DFT results

Task: estimate the r²SCAN result for TiAu4 (I4/m).
Answer: ρλ figure of merit along the worst transport axis 47.6 ×10⁻¹⁶ Ω m²

Task: estimate the r²SCAN result for Co$_{2}$RhPt$_{3}$ (Cmmm, No. 65).
Answer: ρλ figure of merit along the worst transport axis 11.2 ×10⁻¹⁶ Ω m² and current spin polarisation P 37 %

Task: estimate the r2SCAN shifted to the HSE06 gap result for CuRh$_{2}$O$_{6}$ (Pmn2$_{1}$, No. 31).
Answer: n (E ∥ a, λ = 589 nm) 2.10, refractive index for 589 nm light polarised parallel to the b-axis 3.17 and real part of the refractive index for E ∥ c at 589 nm 3.06

Q: What does HSE06 give for RbNaMgP$_{2}$O$_{7}$ (Pna2$_{1}$, No. 33)?
A: The calculated direct band gap is 6.17 eV and the calculated fundamental gap including spin–orbit effects is 6.17 eV.

Task: estimate the r²SCAN result for MgTa$_{2}$Rh$_{3}$Sb$_{3}$ (Cc, No. 9).
Answer: E above hull 0.0 meV per atom, crystal binding energy relative to isolated atoms 5.28 eV/atom, density ρ 9.96 g/cm^3 and formation enthalpy with spin-orbit coupling -0.656 eV/atom

Q: What does r²SCAN give for orthorhombic perovskite lanthanum titanium oxynitride (Imma, No. 74)?
A: The conduction-band effective mass along a is 0.56 m_e, the electron effective mass along [001] is 0.74 m_e and the electron mass parallel to the b-axis is 10 m_e.

Q: What does r²SCAN give for MoPt$_{2}$ (Cmcm, No. 63)?
A: The molybdenum 4d occupation number per atom is 5.1, the DOS-weighted average of E − E$_{F}$ over occupied Mo 4d states is -3.13 eV, the platinum 5d occupation number per atom is 8.8 and the DOS-weighted average of E − E$_{F}$ over occupied Pt 5d states is -4.10 eV.

Q: What does r²SCAN give for Ca$_{8}$AlSn$_{2}$ (Immm, No. 71)?
A: The mean imaginary dielectric constant ε₂ due to interband transitions at wavelengths of 800 to 2500 nm is 16.